Simulation summary

Within r2SCAN, BiLuO$_{2}$ [#166] is found to have a shear modulus G of 46 GPa and a Young's modulus of 122 GPa.